* amorphous indium gallium oxide with an atomic In:Ga ratio of 1:2, hydroxyl's O at interstitial H (charge +1): HSE06 on r2SCAN geometries (remark: such values missed their lab check; a learned potential made the glass; some sites include a lasting rearrangement of the glass) ¹⁷O NMR quadrupolar coupling magnitude abs(C_Q), averaged over 8 sites 5.54 MHz, minimum absolute nuclear quadrupole coupling constant C_Q of oxygen-17 among 8 sites 4.26 MHz, greatest magnitude of C_Q = e²qQ/h for ¹⁷O among 8 sites 6.81 MHz, SD (1σ) of abs(C_Q) for ¹⁷O over 8 sites 0.94 MHz
* amorphous indium zinc oxide with an atomic In:Zn ratio of 1:1, O atom (of those within 4 Å) whose 1s level changes most at an O vacancy (charge 0): LAK on r2SCAN geometries (remark: such values missed their lab check; a learned potential made the glass; some sites may ionize in a larger cell; some sites aren't minima in HSE06; some sites include a lasting rearrangement of the glass) ¹⁷O NMR quadrupolar coupling magnitude abs(C_Q), averaged over 15 sites 2.37 MHz, minimum absolute nuclear quadrupole coupling constant C_Q of oxygen-17 among 15 sites 1.08 MHz, greatest magnitude of C_Q = e²qQ/h for ¹⁷O among 15 sites 3.28 MHz, SD (1σ) of abs(C_Q) for ¹⁷O over 15 sites 0.70 MHz, ¹⁷O NMR quadrupolar coupling magnitude abs(C_Q), averaged over the 5 sites with 2 O–In and 2 O–Zn bonds each 2.61 MHz, ¹⁷O NMR quadrupolar coupling magnitude abs(C_Q), averaged over the 5 sites with 1 O–In and 3 O–Zn bonds each 1.93 MHz
* amorphous phase of In-Ga-Zn-O with 2:1:1 cation stoichiometry, hydroxyl's O at interstitial H (charge +1): r²SCAN (remark: such values missed their lab check; a learned potential made the glass; some sites aren't minima in HSE06; some sites include a lasting rearrangement of the glass) ¹⁷O NMR quadrupolar coupling magnitude abs(C_Q), averaged over 27 sites 5.12 MHz, minimum absolute nuclear quadrupole coupling constant C_Q of oxygen-17 among 27 sites 2.90 MHz, greatest magnitude of C_Q = e²qQ/h for ¹⁷O among 27 sites 6.95 MHz, SD (1σ) of abs(C_Q) for ¹⁷O over 27 sites 1.04 MHz, ¹⁷O NMR quadrupolar coupling magnitude abs(C_Q), averaged over the 6 sites with 2 O–In and 1 O–Zn bonds each 5.10 MHz, size of the quadrupole coupling C_Q of ¹⁷O (mean over the 7 sites where it's bonded to 3 In) 5.77 MHz
* amorphous phase of In-Ga-Zn-O with 1:2:1 cation stoichiometry, O atom (of those within 4 Å) whose 1s level changes most at an O vacancy holding one H (charge -1; with two electrons trapped on metals): HSE06 on r2SCAN geometries (remark: such values missed their lab check; a learned potential made the glass; some sites may ionize in a larger cell; some sites aren't minima in HSE06; some sites include a lasting rearrangement of the glass; most sites are probably less stable than at charge +1) ¹⁷O NMR quadrupolar coupling magnitude abs(C_Q), averaged over 12 sites 4.23 MHz, minimum absolute nuclear quadrupole coupling constant C_Q of oxygen-17 among 12 sites 2.05 MHz, greatest magnitude of C_Q = e²qQ/h for ¹⁷O among 12 sites 5.92 MHz, SD (1σ) of abs(C_Q) for ¹⁷O over 12 sites 1.18 MHz
* non-crystalline InGaZnO4, O atom (of those within 4 Å) whose 1s level changes most at interstitial H (charge -1): LAK on r2SCAN geometries (remark: such values missed their lab check; a learned potential made the glass; some sites aren't minima in HSE06; some sites include a lasting rearrangement of the glass; most sites probably have a lower form) ¹⁷O NMR quadrupolar coupling magnitude abs(C_Q), averaged over the 8 sites with 2 O–In and 1 O–Ga bonds each 4.30 MHz, size of the quadrupole coupling C_Q of ¹⁷O (mean over the 5 sites where it's bonded to 2 In, 1 Ga and 1 Zn) 3.16 MHz, size of the quadrupole coupling C_Q of ¹⁷O (mean over the 3 sites where it's bonded to 3 In) 4.82 MHz, ¹⁷O NMR quadrupolar coupling magnitude abs(C_Q), averaged over the 3 sites with 1 O–In and 2 O–Ga bonds each 4.59 MHz, size of the quadrupole coupling C_Q of ¹⁷O (mean over the 4 sites where it's bonded to 1 In, 1 Ga and 1 Zn) 3.89 MHz, size of the quadrupole coupling C_Q of ¹⁷O (mean over the 16 sites where it's bonded to 1 In, 1 Ga and 2 Zn) 2.36 MHz
* amorphous phase of In-Ga-Zn-O with 5:1:3 cation stoichiometry, hydroxyl's O at interstitial H (charge -1; with two electrons trapped on metals): HSE06 on r2SCAN geometries (remark: such values missed their lab check; a learned potential made the glass; most sites may ionize in a larger cell; some sites aren't minima in HSE06; most sites include a lasting rearrangement of the glass; most sites are probably less stable than at charge +1) ¹⁷O NMR quadrupolar coupling magnitude abs(C_Q), averaged over 16 sites 4.63 MHz, minimum absolute nuclear quadrupole coupling constant C_Q of oxygen-17 among 16 sites 1.78 MHz, greatest magnitude of C_Q = e²qQ/h for ¹⁷O among 16 sites 6.46 MHz, SD (1σ) of abs(C_Q) for ¹⁷O over 16 sites 1.11 MHz, ¹⁷O NMR quadrupolar coupling magnitude abs(C_Q), averaged over the 6 sites with 2 O–In and 1 O–Zn bonds each 4.46 MHz, size of the quadrupole coupling C_Q of ¹⁷O (mean over the 3 sites where it's bonded to 3 In) 4.74 MHz
* non-crystalline Ga2O3, O atom (of those within 4 Å) whose 1s level changes most at interstitial H (charge -1): r²SCAN (remark: such values missed their lab check; a learned potential made the glass; some sites aren't minima in HSE06; some sites include a lasting rearrangement of the glass; most sites probably have a lower form) ¹⁷O NMR quadrupolar coupling magnitude abs(C_Q), averaged over 16 sites 4.49 MHz, minimum absolute nuclear quadrupole coupling constant C_Q of oxygen-17 among 16 sites 2.36 MHz, greatest magnitude of C_Q = e²qQ/h for ¹⁷O among 16 sites 6.23 MHz, SD (1σ) of abs(C_Q) for ¹⁷O over 16 sites 1.06 MHz
* amorphous In-Ga-Zn oxide (In:Ga:Zn = 10:1:1), hydroxyl's O at interstitial H (charge -1; with two electrons trapped on metals): HSE06 on r2SCAN geometries (remark: such values missed their lab check; a learned potential made the glass; most sites may ionize in a larger cell; some sites aren't minima in HSE06; most sites include a lasting rearrangement of the glass; most sites are probably less stable than at charge +1) ¹⁷O NMR quadrupolar coupling magnitude abs(C_Q), averaged over 17 sites 5.87 MHz, minimum absolute nuclear quadrupole coupling constant C_Q of oxygen-17 among 17 sites 4.71 MHz, greatest magnitude of C_Q = e²qQ/h for ¹⁷O among 17 sites 7.07 MHz, SD (1σ) of abs(C_Q) for ¹⁷O over 17 sites 0.73 MHz, size of the quadrupole coupling C_Q of ¹⁷O (mean over the 4 sites where it's bonded to 2 In) 6.17 MHz, ¹⁷O NMR quadrupolar coupling magnitude abs(C_Q), averaged over the 3 sites with 2 O–In and 1 O–Zn bonds each 5.51 MHz
* amorphous phase of In-Ga-Zn-O with 3:1:1 cation stoichiometry, O atom (of those within 4 Å) whose 1s level changes most at interstitial H (charge -1): HSE06 on r2SCAN geometries (remark: such values missed their lab check; a learned potential made the glass; most sites include a lasting rearrangement of the glass; most sites probably have a lower form) ¹⁷O NMR quadrupolar coupling magnitude abs(C_Q), averaged over 16 sites 3.95 MHz, minimum absolute nuclear quadrupole coupling constant C_Q of oxygen-17 among 16 sites 1.97 MHz, greatest magnitude of C_Q = e²qQ/h for ¹⁷O among 16 sites 5.32 MHz, SD (1σ) of abs(C_Q) for ¹⁷O over 16 sites 1.10 MHz
* amorphous phase of In-Ga-Zn-O with 1:1:2 cation stoichiometry, O atom (of those within 4 Å) whose 1s level changes most at an O vacancy holding two H (charge 0): r²SCAN (remark: such values missed their lab check; a learned potential made the glass; some sites include a lasting rearrangement of the glass) ¹⁷O NMR quadrupolar coupling magnitude abs(C_Q), averaged over 5 sites 3.12 MHz, minimum absolute nuclear quadrupole coupling constant C_Q of oxygen-17 among 5 sites 1.76 MHz, greatest magnitude of C_Q = e²qQ/h for ¹⁷O among 5 sites 5.32 MHz, SD (1σ) of abs(C_Q) for ¹⁷O over 5 sites 1.61 MHz
* amorphous In-Ga-Zn oxide (In:Ga:Zn = 1:1:4), hydroxyl's O at interstitial H (charge +1): LAK on r2SCAN geometries (remark: such values missed their lab check; a learned potential made the glass; some sites include a lasting rearrangement of the glass) ¹⁷O NMR quadrupolar coupling magnitude abs(C_Q), averaged over 15 sites 5.26 MHz, minimum absolute nuclear quadrupole coupling constant C_Q of oxygen-17 among 15 sites 3.75 MHz, greatest magnitude of C_Q = e²qQ/h for ¹⁷O among 15 sites 7.55 MHz, SD (1σ) of abs(C_Q) for ¹⁷O over 15 sites 0.94 MHz, ¹⁷O NMR quadrupolar coupling magnitude abs(C_Q), averaged over the 3 sites with 1 O–Ga and 2 O–Zn bonds each 5.25 MHz, ¹⁷O NMR quadrupolar coupling magnitude abs(C_Q), averaged over the 4 sites with 1 O–In and 2 O–Zn bonds each 4.83 MHz
* amorphous gallium zinc oxide with an atomic Ga:Zn ratio of 1:1, O atom (of those within 4 Å) whose 1s level changes most at an O vacancy (charge +2): r²SCAN (remark: such values missed their lab check; a learned potential made the glass; some sites include a lasting rearrangement of the glass) ¹⁷O NMR quadrupolar coupling magnitude abs(C_Q), averaged over 8 sites 4.75 MHz, minimum absolute nuclear quadrupole coupling constant C_Q of oxygen-17 among 8 sites 1.78 MHz, greatest magnitude of C_Q = e²qQ/h for ¹⁷O among 8 sites 6.68 MHz, SD (1σ) of abs(C_Q) for ¹⁷O over 8 sites 1.88 MHz